Ba2ScPt7As3 (I-4m2) / DFT (r2SCAN) / magnetic moment per atom: 0.00 Bohr magnetons per atom
barium antimonide (Ba2Sb3) (P2_1/c, #14) / r²SCAN+rVV10 / incompressibility: 32 GPa